Calculated properties

Q: What does r²SCAN on HSE06 geometries give for Co in an interstitial position next to Ge on a lattice site (Co(i)–Ge(Si)) in Si-I (charge +1, spin 1, about C2v symmetry, nucleus: Ge with 4 Si at 2.39 to 2.43 Å and 1 Co at 2.77 Å, part of the defect, 2.77 Å from the atom with the most spin)?
A: The net spin on the atom (in its Voronoi cell) is -0.006 electrons.